First-principles data

tetragonal barium metaplumbate (I4/mcm) (+1% biaxial strain in the (100) plane) was studied in r2SCAN (remark: without LO-TO splitting), where its highest zone-center phonon frequency equals 604 cm-1.

thortveitite-type scandium pyrogermanate (+3% biaxial strain in the (100) plane, other dimensions held) was studied in r2SCAN, where its theoretical smallest direct gap equals 4.735 eV.

NbWIr6 (P-6m2) was studied in HSE06, where its density of states within about 0.2 eV of the Fermi level equals 0.359 states/eV per atom.

Rb6OTe2 (Fm-3m) was studied in r²SCAN+D3(BJ)-ATM (remark: without LO-TO splitting), where its highest zone-center phonon frequency equals 299 cm-1.

Al2NP (P-4m2) (-0.8% uniaxial strain along [100]) was studied in PBEsol (remark: doubtful), where its electron-phonon coupling constant λ equals 0.174 and its electrons' mean free path at 300 K equals 22.94 nm.

MgLa2SnO6 (R-3) (+0.8% uniaxial strain along [0001]) was studied in r2SCAN, where its theoretical band gap equals 4.97 eV.

Within PBEsol, Au3VSe4 (P-43m) (+0.75% biaxial strain in the (110) plane) is found to have an energy relative to the unstrained cell of 0.525 meV/atom and a mean in-plane stress, positive in tension of 0.425 GPa.

Al4N3P (I-42m) was studied in LDA, where its theoretical band gap equals 0.93 eV.